DFT results

We ran DFT-r2SCAN on a neutral Cu vacancy defect (4-fold site) in Sr2Cu3Se2O2 (space group I4/mmm, No. 139) (36 atoms/cell) (remark: doubtful: a missing or small moment may come from starting with too little spin, or none) and found that its mean density of states in a window of roughly ±0.4 eV centred on E_F is 0.293 states/eV per atom.